Calculated properties

D022 tantalum trialuminide (space group I4/mmm); r2SCAN; energy released on reaction with solid magnesium: 0.00 eV per Mg atom; relative mass increase Δm/m_0 for the first Mg uptake step: 0.0 %
Lu2Zr2Cu2O (space group I4/mmm); r2SCAN (remark: the crystal is unstable); energy released on reaction with solid magnesium: 0.94 eV per Mg atom
YRu2Si2 (space group I4/mmm); r2SCAN; energy released on reaction with solid magnesium: 0.00 eV per Mg atom; relative mass increase Δm/m_0 for the first Mg uptake step: 0.0 %
Hf3N (space group R-3m); r2SCAN; energy released on reaction with solid magnesium: 0.00 eV per Mg atom; relative mass increase Δm/m_0 for the first Mg uptake step: 0.0 %
Sc3ZrO (space group P4/mmm); r2SCAN (remark: the crystal is unstable); energy released on reaction with solid magnesium: 0.77 eV per Mg atom
Y3NiAl3Si2 (space group P-62m); r2SCAN; energy released on reaction with solid magnesium: 0.21 eV per Mg atom; relative mass increase Δm/m_0 for the first Mg uptake step: 5.3 %
Gd4Cu2O (space group I4/mmm); r2SCAN (remark: the crystal is unstable); energy released on reaction with solid magnesium: 0.45 eV per Mg atom
Ti4Mn2O (space group Fd-3m); r2SCAN; energy released on reaction with solid magnesium: 0.25 eV per Mg atom; relative mass increase Δm/m_0 for the first Mg uptake step: 2.6 %